Calculated properties

Calculations on FeSb2 (#58) with r²SCAN yield a highest spin magnetic moment among all atomic sites of 1.460 μ_B. In the lab, FeSO4 (orthorhombic, Cmcm) shows an ordered moment of 4.1 μB (for Fe, 4.2 K). With revPBE, we obtain for alpha-FeSO4 (spins ferromagnetic) a highest spin magnetic moment among all atomic sites of 3.651 μ_B. With PBE+U, we obtain for spinel MnNi2O4 a highest spin magnetic moment among all atomic sites of 3.960 μ_B. Calculations on a sheet of VSeTe (+2% uniaxial strain along a shortest lattice vector) with r2SCAN+rVV10 yield a highest spin magnetic moment among all atomic sites of 1.255 μ_B, an energy difference ΔE with respect to the unstrained lattice of 2.824 meV per atom and a 2D uniaxial stress σ (positive in tension) of 1.284 N/m. With PBE+U, we obtain for Gd6Ni16Ge7 (Fm-3m) a highest spin magnetic moment among all atomic sites of 6.950 μ_B. With PBE+U, we obtain for CoHfTa2O8 (P2) a highest spin magnetic moment among all atomic sites of 2.740 μ_B. With PBE, we obtain for Mn5Ge2Si (Pbam) a highest spin magnetic moment among all atomic sites of 2.450 μ_B. With HSE06, we obtain for LaVS4 (#10) (on the lattice of LaVSe4) a highest spin magnetic moment among all atomic sites of 1.733 μ_B.